Computed values

With r2SCAN+U+rVV10, we obtain for rhombohedral Br8K3MnNa3 (R-3m, no. 166) an electric field gradient Vzz at K of -1.38 ×10²¹ V/m², a (Vxx − Vyy)/Vzz at the K site of 0.24, a K quadrupolar coupling magnitude of 2.02 MHz, a highest K NQR frequency of 1.02 MHz, an electric field gradient Vzz at Na of 0.27 ×10²¹ V/m² and a (Vxx − Vyy)/Vzz at the Na site of 0.32.
With r2SCAN shifted to the HSE06 gap, we obtain for tetragonal F6NaPbY (P42nm, no. 102) a static index of refraction (electronic only) of 1.53, an ε∞ of 2.35, a 589 nm refractive index of 1.55, an optical anisotropy Δn in the long-wavelength limit of 0.032, an optical birefringence at 589 nm of 0.032 and an Abbe number of 48.
Calculations on monoclinic BaIO6Pd (C2, no. 5) with r2SCAN meta-GGA yield a hull distance of 20 meV/atom, a cohesive energy per atom of 3.82 eV per atom, a theoretical density of 5.49 g/cm^3 and an energy of formation including the spin-orbit interaction of -1.100 eV per atom.
Calculations on monoclinic Ag3In2Y4 (C2/m, no. 12) with r2SCAN meta-GGA yield an Y 4d contribution to N(EF) in states per eV per Y atom of 1.04, an Ag 4d contribution to N(EF) in states per eV per Ag atom of 0.044, an In 5s contribution to N(EF) in states per eV per In atom of 0.030 and an In 5p contribution to N(EF) in states per eV per In atom of 0.21.
With r2SCAN meta-GGA, we obtain for Nb2MnNi3 (P63/mmc) a bulk elastic modulus of 196 GPa.
With r2SCAN meta-GGA, we obtain for tetragonal CsH2KPd (I4mm, no. 107) a m*_DOS (electrons) of 1.2 m_e, a conduction-band effective DOS at 300 K of 3.2e+19 cm^-3, an energy difference between the first and second conduction bands of 1.26 eV, a mh of 2.1 m_e, a hole DOS mass mdh of 4.1 m_e and a valence-band effective DOS at 300 K of 2.1e+20 cm^-3.
With GW (G0W0 from r2SCAN), we obtain for tetragonal Ba5Bi2O2 (P4/mmm, no. 123) a calculated minimum vertical gap between the valence and conduction bands of 1.07 eV, a Z factor at the valence band edge of 0.76 and a quasiparticle renormalization factor Z at the CBM of 0.77.
Calculations on Na4RuH6 (R-3c) with r2SCAN meta-GGA yield a H quadrupolar coupling magnitude of 0.058 MHz and a highest H NQR frequency of 0.044 MHz.
Calculations on hexagonal AsNbRu (P-62m, no. 189) with r2SCAN meta-GGA yield a magnetic moment at the Nb site of 0.23 μ_B and a magnetic moment at the Ru site of 0.14 μ_B.
Calculations on monoclinic Na2PdRh2Se6 (C2/m, no. 12) with r2SCAN meta-GGA yield an electric field gradient Vzz at Na of -0.27 ×10²¹ V/m², a (Vxx − Vyy)/Vzz at the Na site of 0.24, a Na quadrupolar coupling magnitude of 0.670 MHz, a highest Na NQR frequency of 0.338 MHz, an electric field gradient Vzz at Rh of 3.14 ×10²¹ V/m² and a (Vxx − Vyy)/Vzz at the Rh site of 0.37.
Calculations on monoclinic AuBaPdSb2 (P21/m, no. 11) with r2SCAN+rVV10 yield a bare plasma frequency ωpl of 3.78 eV, a square root of the mean-square Fermi velocity of 6.28 ×10⁵ m/s, a product of electrical resistivity ρ and carrier mean free path λ of 23.1 ×10⁻¹⁶ Ω m², a min. plasma freq. of 2.81 eV, a highest plasma frequency ωp in any direction of 4.38 eV and a resistivity–mean free path product along the best axis of 17.5 ×10⁻¹⁶ Ω m².
Calculations on GdPS4 (I41/acd) with r2SCAN shifted to the HSE06 gap yield a static index of refraction (electronic only) of 2.34, an ε∞ of 5.50, a 589 nm refractive index of 2.45, an optical anisotropy Δn in the long-wavelength limit of 0.049, an optical birefringence at 589 nm of 0.057 and an Abbe number of 17.
With r2SCAN meta-GGA, we obtain for ruarsite (AsRuS) a stiffness matrix element C46 of -24.3 GPa.
With r2SCAN meta-GGA, we obtain for monoclinic Ag3AlGaZn (P21/m, no. 11) a L* of 91, a CIE 1976 a* coordinate of 0.00, a CIE b* of 3 and a colour coordinate C* (CIELAB) of 3.
Calculations on tetragonal OPt2Zr4 (I4/mmm, no. 139) with r2SCAN meta-GGA yield a Zr 4d orbital occupancy per atom of 2.9, an EF-referenced center of mass of the occupied Zr 4d partial DOS of -2.62 eV, a Pt 5d orbital occupancy per atom of 8.8, an EF-referenced center of mass of the occupied Pt 5d partial DOS of -4.17 eV, an O 2p orbital occupancy per atom of 4.8 and an EF-referenced center of mass of the occupied O 2p partial DOS of -7.45 eV.
With r2SCAN+rVV10 shifted to the HSE06 gap, we obtain for triclinic C10H12AgN3O6 (P-1, no. 2) a refractive index at 589 nm in a direction 42° from the a axis of 1.61, a principal refractive index at 589 nm (54° from b) of 1.86 and a principal refractive index at 589 nm (axis inclined 25° to c) of 1.95.